Simulation summary

Compound, Symmetry, Functional, Calculated VBM–CBM gap [eV]
monoclinic Mg₃ZnO₄ (magnesium zinc oxide), C2/m, HSE06 hybrid DFT, 5.07